First-principles data

When Ga2AlN3 (P3m1) (-3% uniaxial strain along [11-20]) is calculated with PET-OMat-S (machine-learned potential), the V/N is 11 A^3/atom.
We ran MACE-MPA-0 (machine-learned potential) on Pd5Pt3Ge8 (Pm, no. 6) ((100) plane strained biaxially by -0.5%) and found that its V/N is 17 A^3/atom.